Simulation summary

When a freestanding sheet of ordered Hf0.6Zr0.4S2 (space group C2/m) (1L nanosheet) is calculated with PBE+D3(BJ), the theoretical band gap is 1.13 eV.
Experiment gives SrS (Fm-3m) a band gap of 4.1 eV (298 K). When rock-salt SrS (space group Fm-3m) is calculated with GLLB-SC, the theoretical band gap is 5.01 eV.